Within PBEsol on r2SCAN geometries, beryllium interstitial in amorphous NbN (relaxed from the largest voids, mean over sites) (remark: not checked against measurements; a learned potential made the glass; the glass settled further at some sites) is found to have an E_sol (ref. bulk Be) of -0.40 eV.

Cd on Ti's site in TiAl3 in I4/mmm was studied in PBEsol on r2SCAN geometries (remark: not checked against measurements), where its defect formation energy of dissolved Cd, chemical potentials fixed by bulk Cd and bulk Ti equals 2.65 eV.

Within RPBE on rescaled r2SCAN geometries, carbon trapped by the molybdenum vacancy in AlMo3 in Pm-3n, #223 (C next to 4 Mo and 2 Al, including the vacancy's formation, C taken from diamond, removed Mo referred to the pure element) (remark: not checked against measurements) is found to have an energy of solution ΔE_sol (ZPE not included) of 3.86 eV.

The point defect Zn_C in tantalum hemicarbide in P-3m1, #164 was studied in PBEsol on r2SCAN geometries (remark: not checked against measurements), where its Zn impurity formation energy, referenced to bulk Zn and diamond equals 6.07 eV.

Within RPBE on r2SCAN geometries, Ru on Al's site in AuAl2 in Fm-3m (remark: not checked against measurements) is found to have a defect formation energy of dissolved Ru, chemical potentials fixed by bulk Ru and bulk Al of 2.00 eV.

Within PBE0-D3(BJ) on r2SCAN+rVV10 geometries, one H2O molecule in non-crystalline ZnSnO3 (at one cell's lowest site, centred 1.4 Å from the nearest atom of the undisturbed glass, closest contact H to O 1.35 Å) (remark: not checked against measurements; a learned potential made the glass; bonds of the glass change; for the intact gas, which may also react with the glass; the energy may include a settling of the glass) is found to have an incorporation energy E_inc (free-gas reference, negative means bound) of -0.46 eV.

The point defect Mn_N in Nb4N3 in I4/mmm, #139 (the lowest of the inequivalent sites, rich limits set by the pure elements or spontaneous vacancies, ignoring other compounds) was studied in PBEsol on r2SCAN geometries (remark: not checked against measurements), where its defect formation energy of dissolved Mn, Nb-rich chemical potentials, bulk Mn reference equals 3.57 eV and its defect formation energy of dissolved Mn, N-rich chemical potentials, bulk Mn reference equals 6.28 eV.

The point defect Nb_Ti in dititanium nitride in P42/mnm, #136 (rich limits set by the pure elements or spontaneous vacancies, ignoring other compounds) was studied in PBEsol on r2SCAN geometries (remark: not checked against measurements), where its defect formation energy of dissolved Nb, Ti-rich chemical potentials, bulk Nb reference equals 0.68 eV and its defect formation energy of dissolved Nb, N-rich chemical potentials, bulk Nb reference equals -1.53 eV.

Within PBEsol on r2SCAN geometries, an isolated Mg atom dissolved in borosilicate glass (B/Si = 4/15) (charge +1, Fermi level at mid-gap, mean over cells' lowest sites) (remark: not checked against measurements; the glass is a bond-switching model) is found to have an E_sol (ref. bulk Mg) of 0.83 eV and a solution energy relative to a free magnesium atom of -0.88 eV.

an extra Ni atom in amorphous MgAl2O4 (charge 0, mean over cells' lowest sites) was studied in PBEsol on r2SCAN geometries (remark: not checked against measurements; a learned potential made the glass), where its E_sol (ref. bulk Ni) equals 2.21 eV and its solution energy relative to a free nickel atom equals -3.25 eV.

Within RPBE on r2SCAN geometries, Cd on Al's site in NiAl in Pm-3m (rich limits set by the pure elements or spontaneous vacancies, ignoring other compounds) (remark: not checked against measurements) is found to have a defect formation energy of dissolved Cd, Ni-rich chemical potentials, bulk Cd reference of 0.50 eV and a defect formation energy of dissolved Cd, Al-rich chemical potentials, bulk Cd reference of 1.54 eV.

P trapped at a vacancy of Zr in ZrSi2 in Cmcm (P next to 2 Si and 5 Zr, one Si atom moved from its own site to a site of Zr, including the vacancy's formation, P taken from P2 gas, removed Zr referred to the pure element) was studied in DFT-r2SCAN (remark: not checked against measurements), where its energy of solution ΔE_sol (ZPE not included) equals 3.26 eV and its heat of solution with zero-point correction equals 3.29 eV.

Within PBEsol on r2SCAN geometries, an interstitial W atom in phosphosilicate glass with P/Si ratio 1/8 (charge +3, Fermi level at mid-gap, mean over cells' lowest sites) (remark: not checked against measurements; the glass is a bond-switching model; this method may prefer other sites) is found to have an E_sol (ref. bulk W) of 8.18 eV and a solution energy relative to a free tungsten atom of -0.97 eV.

One H2O molecule in non-crystalline La2Hf2O7 (at one cell's lowest site, centred 2.28 Å from the nearest atom of the undisturbed glass, closest contact H to O 1.76 Å) was studied in r2SCAN+rVV10 (remark: not checked against measurements; a learned potential made the glass; bonds of the glass change; for the intact gas, which may also react with the glass; the energy may include a settling of the glass; a lower site may be missing), where its incorporation energy E_inc (free-gas reference, negative means bound) equals -1.02 eV and its vibrational zero-point contribution to the solution energy E_sol equals 0.12 eV.

Within r2SCAN+rVV10 on rescaled r2SCAN geometries, the point defect Ar_i in trimolybdenum silicide in Pm-3n, #223 (most stable site, Ar next to 3 Mo and 2 Si, Ar taken from Ar gas) (remark: not checked against measurements; the small cell strains the interstitial, raising its energy) is found to have an energy of solution ΔE_sol (ZPE not included) of 13.75 eV and a solution energy E_sol with r²SCAN ZPE of 13.82 eV.

The point defect C_i in molybdenum mononitride in Pnma, #62 (most stable site, C taken from diamond) was studied in r2SCAN+rVV10 on rescaled r2SCAN geometries (remark: not checked against measurements; the defect's cell may have distorted, which slightly raises its energy), where its energy of solution ΔE_sol (ZPE not included) equals 3.38 eV.

cobalt interstitial in amorphous WO3 (charge +3, Fermi level at mid-gap, mean over cells' lowest sites) was studied in DFT-r2SCAN (remark: not checked against measurements; a learned potential made the glass; the glass settled further in some cells), where its E_sol (ref. bulk Co) equals -2.64 eV and its solution energy relative to a free cobalt atom equals -7.27 eV.

Argon trapped by the aluminum vacancy in AlTi2C in P63/mmc, #194 (Ar next to 6 Ti and 6 Al, including the vacancy's formation, Ar taken from Ar gas, removed Al referred to the pure element) was studied in r2SCAN+rVV10 on rescaled r2SCAN geometries (remark: not checked against measurements), where its energy of solution ΔE_sol (ZPE not included) equals 5.07 eV and its solution energy E_sol with r²SCAN ZPE equals 5.10 eV.

Within PBEsol on r2SCAN geometries, the point defect Ru_i in iridium monosilicide in Pnma, #62 (remark: not checked against measurements) is found to have a dissolution energy of Ru, referenced to bulk Ru of 2.34 eV.

The point defect In_i in niobium mononitride in P-6m2, #187 was studied in RPBE on r2SCAN geometries (remark: not checked against measurements; it pushes an atom of Nb off its site), where its dissolution energy of In, referenced to bulk In equals 13.50 eV.

Within PBE0-D3(BJ) on r2SCAN+rVV10 geometries, one H2O molecule in non-crystalline GeSe (at one cell's lowest site, centred 2.63 Å from the nearest atom of the undisturbed glass, closest contact H to Se 2.17 Å) (remark: not checked against measurements; a learned potential made the glass) is found to have an incorporation energy E_inc (free-gas reference, negative means bound) of -0.46 eV.

Within RPBE on r2SCAN geometries, the point defect Os_Ti in pentatitanium trisilicide in P63/mcm, #193 (the lowest of the inequivalent sites, rich limits set by the pure elements or spontaneous vacancies, ignoring other compounds) (remark: not checked against measurements) is found to have a defect formation energy of dissolved Os, Ti-rich chemical potentials, bulk Os reference of 0.24 eV and a defect formation energy of dissolved Os, Si-rich chemical potentials, bulk Os reference of -0.96 eV.

The point defect Pd_Al in rhodium aluminide in Pm-3m, #221 was studied in PBEsol on r2SCAN geometries (remark: not checked against measurements; may not be converged with the cell's size), where its defect formation energy of dissolved Pd, chemical potentials fixed by bulk Pd and bulk Al equals 1.88 eV.

Within DFT-r2SCAN, the point defect B_i in niobium disilicide in P6222, #180 (most stable site, B next to 4 Si and 4 Nb, B taken from B2H6 with release of H2) (remark: not checked against measurements) is found to have an energy of solution ΔE_sol (ZPE not included) of 1.06 eV and a heat of solution with zero-point correction of 0.73 eV.